Simulation summary

- interstitial-type H defect near the boundary of non-crystalline HfO2 on non-crystalline In3GaZn2O8, 3.0 Å inside a-In3GaZn2O8 from interface 1, coordinated by 1 O (q = +1) or by 1 Hf and 1 Zn (q = -1): HSE06 (remark: one site in one model; one charge is only metastable; the glass itself may hold the carrier; its depth differs with its charge; this method missed its lab check; includes rebonding) total mass-weighted displacement, +1/-1 10.6 amu^½ Å
- Si(111), with one Cl on each top Si atom, etch step H(g) → H (on the site's own Si), with the surface's Si-Si (the named bond) parted (the first reaction of H• near the Si-Si back bond of (*Si)2SiCl2; once the site has reacted with 1 Cl2), 1.15 nm² cell: r2SCAN+rVV10 (remark: an adsorbed atom starts beneath the surface; includes the strain of a crowded layer; its electronic state is in doubt; the path was followed in a higher electronic state) length of the newly formed Si-H bond in the product 1.47 Å
- bare Mo(110), Ge atom (in GeH; bonded to H, and to 4 Mo of the surface) of reacted GeH4 (split into GeH (on Mo) and 3 × H (on Mo)), coverage 0.89 per nm²: r2SCAN ΔSCF on r2SCAN+rVV10 geometries (remark: not checked against measurements; a 3p hole stands in for the 3d one; other products may be lower) shift in Ge 3d5/2 core ionisation energy (binding energy plus adsorbate-free surface work function) relative to germanium attached to 4 H in GeH4 gas -3.83 eV, initial-state Ge 3d5/2 binding energy shift (vs. Ge bound to 4 H in gaseous GeH4, work function of the adsorbate-free surface added) 0.07 eV, screening contribution to the Ge 3d5/2 binding energy shift with respect to Ge bound to 4 H in gaseous GeH4, with the work function of the adsorbate-free surface added -3.90 eV
- W(110) (clean surface), reaction [C5H7O2]* + HfCpCl3 → Cl* + [C5H7O2]Hf(C5H5)Cl2* (HfCpCl3 = trichloro(cyclopentadienyl)hafnium) at a full inhibitor layer of acetylacetone (enol) (bound by Hacac → C5H7O2* + ½ H2; 2.7 per nm²), surface cell area 1.48 nm², p = 10 Pa: transition-state theory on optB88-vdW//r2SCAN+rVV10 (remark: not checked against measurements; from a constrained structure, not a true saddle; with estimated vibrations) Ea(from adsorbed state, 250 °C) in the Arrhenius rate law 1.96 eV, log10 of the rate constant from the adsorbed state in s⁻¹ at 250 °C -6.7, log10 of the reverse rate constant in s⁻¹ at 250 °C 1.0, base-10 logarithm of the per-site forward rate in s⁻¹ at 250 °C, assuming no reverse reaction -15.1
- monoclinic HfO2 [P21/c], interstitial Ta, charge -2, spin 1/2, about C1 symmetry: DD-PBE0 on HSE06 geometries (remark: this charge is never the stable one) sum of Hf atomic spin populations 0.20 electrons, sum of O atomic spin populations 0.31 electrons, sum of Ta atomic spin populations 0.49 electrons
- fluorinated w-ZnO(0001) (5.6 bridging F nm⁻²) after O → 2 F substitution at 2.8 O sites nm⁻², 1.08 nm² supercell: r2SCAN+rVV10 (remark: a rebuilt layer, which a real surface needn't reach; the polar slab has an unscreened field) q_Zn from Bader analysis before modification, averaged over surface Zn that will bond to 1 added F 1.31 e, mean net atomic charge (Bader) after modification, surface Zn with 1 added F neighbours 1.36 e, bond distance before modification, averaged over the intact back bonds to the F and O neighbors of surface Zn that goes on to bind 1 added F 1.997 Å, ⟨d⟩ after modification (intact back bonds to F and O, surface Zn with 1 added F) 2.001 Å
- freestanding Hf0.5Zr0.5O2 membrane with (-111) faces and 2 cation layers, derived from the monoclinic P21/c polymorph, alternating Hf/Zr layers, coverage of 4 H2O per 44 Å² surface cell on each side: one-shot HSE06 on r2SCAN+rVV10 orbitals and geometries (remark: not checked against measurements) excess energy over the bulk monoclinic (P21/c) polymorph and free H2O molecules at 0 K -203.3 meV per cation
- CHCHCH adsorbed on RhAl(110) exposing both Al and Rh atoms: optB88-vdW//rev-vdW-DF2 (remark: the same calculation in rev-vdW-DF2 missed its lab check) energy of formation from CH4(g) and H2(g) 3.79 eV
- amorphous Si3N4 with 4.3 NH2 and 4.3 NH per nm², reaction [C5H7O2]* + MoCl5 → Cl* + [C5H7O2]MoCl4 at a full inhibitor layer of acetylacetone (enol) (bound by Hacac + NH2* → C5H7O2* + NH3; 3.4 per nm²), less one molecule per cell,, 1.16 nm² cell: r2SCAN+rVV10 (remark: not checked against measurements; its edge-sharing tetrahedra may be unusually reactive; one patch of a glass that a learned potential made; the slab has a lower form) TS energy relative to separated reactants 1.78 eV, Ea from the adsorbed state 3.29 eV, reaction energy from the separated reactants to the adsorbed products -0.25 eV, reaction energy to the fully separated products, referenced to the separated reactants -0.76 eV
- bare C54-TiSi2(001), reaction HfCl4 → HfCl3* + Cl* at a full inhibitor layer of butylphosphonic acid (bound by BuPO3H2 → PC4H10O3* + H*; 3.8 per nm²), less one molecule per cell,, 1.57 nm² cell, gas at 10 Pa: transition-state theory on optB88-vdW//r2SCAN+rVV10 (remark: not checked against measurements; an unconfirmed saddle; other bonds change too; the product can fall back, so it assumes a further step that takes 1 s; the slab has a lower form; with estimated vibrations) log10 of the site-normalized net reaction rate in s⁻¹ at 150 °C, with competing channels neglected -4.2, log10 of the site-normalized net reaction rate in s⁻¹ at 250 °C, with competing channels neglected -3.4, log10 of the site-normalized net reaction rate in s⁻¹ at 350 °C, with competing channels neglected -2.8
- gaseous Rh(OMe)3, name: trimethoxorhodium: ωB97X-D3(BJ) Rh partial atomic charge (Hirshfeld) 0.53 e, Hirshfeld charge on each methoxy ligand -0.18 e
- bilayer of WSSe (S-W-Se from the bottom) on WSSe (Se-W-S from the bottom) in AbA AcA stacking, atomic planes listed from the bottom, A/B/C for anions and a/b/c for cations: HSE06-D3(BJ) on r2SCAN+rVV10 geometries (remark: not checked against measurements; sensitive to the layer spacing, which this method didn't relax) total energy minus that of the AbA BaB stacking sequence 123.72 meV per unit cell
- insertion reaction SiH2(CH3)2 + SiH2 → CH3SiH(CH3)SiH3 in the gas phase: PBE0-D3(BJ)//ωB97X-D3(BJ) enthalpy of reaction at 298 K -244.9 kJ mol⁻¹
- dissociation of PtCl⁻ into Pt⁻ and Cl in the gas phase: ωB97M-V//ωB97X-D3(BJ) (remark: not checked against measurements; unsure, as CCSD(T) disagrees; includes a large, rough spin-orbit shift) dissociation energy D_0 3.69 eV
- gas-phase electron-impact dissociative ionization e + HfOCl2 → HfOCl⁺ + Cl + 2e: B2GP-PLYP-D3(BJ)//ωB97X-D3(BJ) (remark: not checked against measurements) thermochemical threshold at 0 K 12.60 eV
- amorphous InGaZnO4 of low density (5.24 g/cm³), O atom (bonded to 1 In, 1 Ga and 1 Zn; 3.01 Å from the defect) at interstitial H (charge -1; as H on metal; nearest metals In at 1.8 Å, In at 2.8 Å, Ga at 3.0 Å, Zn at 3.2 Å and In at 3.3 Å): r2SCAN (remark: such values missed their lab check; a learned potential made the glass; usually not the lowest form at this charge; includes a lasting rearrangement of the glass) NQCC C_Q for ¹⁷O 4.17 MHz, electric-field-gradient (EFG) asymmetry η 0.31